Simulation summary

hybrid DFT (HSE06) run on SrAlSiH, (11-20) film, roughly 8 Å in thickness, outermost H sites occupied by Cl finished: valence band maximum below the vacuum level = 4.61 eV
HSE06+D3 run on AuInTe2 (space group No. 49), sheet, 2L finished: valence band maximum below the vacuum level = 5.95 eV
DFT (r2SCAN) run on Y2PtAs2, (11-20) film, ~8 Å thick, indexed on the ordered crystal's axes finished: valence band maximum below the vacuum level = 3.94 eV
DFT (LDA) run on MgZn4Se4Te (space group Imm2), (010) surface, 8.2 Å film finished: valence band maximum below the vacuum level = 5.61 eV
hybrid DFT (HSE06) run on BaSrCa2Sb2O (space group No. 107), (100)-oriented surface, 4.8-Å-thick slab finished: valence band maximum below the vacuum level = 2.62 eV
HISS run on calcium carbonate-IIIb, (001)-oriented surface, 12.4-Å-thick slab finished: valence band maximum below the vacuum level = 7.82 eV
HISS+SOC run on Cs2AgCuBr6 (space group No. 139), (100)-oriented surface, 7.4-Å-thick slab finished: valence band maximum below the vacuum level = 7.28 eV
DFT (r2SCAN) run on Cs2AgIrCl6 (space group No. 225), (110)-oriented surface, 10.7-Å-thick slab finished: valence band maximum below the vacuum level = 5.65 eV
hybrid DFT (HSE06) run on hafnium zirconate (space group No. 141), (110)-oriented surface, 3.6-Å-thick slab finished: valence band maximum below the vacuum level = 6.82 eV
GAM run on TlMnAsI6 (space group P312), (11-20) surface, 7.3 Å film finished: valence band maximum below the vacuum level = 5.79 eV
BLYP run on Pb2CdSeTe2 (space group P3m1), (11-20) surface, 10.9 Å film finished: valence band maximum below the vacuum level = 4.63 eV
DFT (r2SCAN) run on Cs2CdAsH (space group P21/m), (100) surface, 7.2 Å film finished: valence band maximum below the vacuum level = 2.23 eV